Calculated properties

Q: What does LDA give for 5L MoS2 (AbA BcB AbA CaC AcA) (stacking written from the bottom layer up, anion sites capitalized) (remark: not checked against measurements; the LDA lacks long-range dispersion)?
A: The layer-layer binding energy per vdW interface is 12.66 meV/Å^2.

Task: estimate the optB86b-vdW result for a parallel bilayer of PtSe2 on HfSe2 sliding from AbC AbC to AbC BcA stacking (sites lettered from the bottom, anions in capitals, strained to a common lattice) (remark: not checked against measurements; sensitive to the choice of valence shells).
Answer: interlayer binding energy (in AbC AbC stacking) 23.37 meV/Å², sliding barrier (out of AbC AbC stacking) 36.22 meV per unit cell, sliding barrier per area (out of AbC AbC stacking) 3.024 meV/Å², sliding barrier (out of AbC BcA stacking) 6.59 meV per unit cell and peak interlayer shear stress (out of AbC AbC stacking) 615 MPa